Calculated properties

| Compound | System | Functional | Remark | Trap depth Ec − Et (0/2-) [eV] |
|---|---|---|---|---|
| interstitial O in amorphous In-Zn oxide (In:Zn = 1:1) | at a site where it rests at charge 0 as a peroxide ion, with O bonded to In at 2.16 Å, In at 2.16 Å, and O bonded to Zn at 2.01 Å, In at 2.23 Å | HSE06 hybrid DFT | a learned potential made the glass; not checked against measurements, and a related check on crystals missed; the RPA puts such levels lower in energy; one site in one model | 0.49 |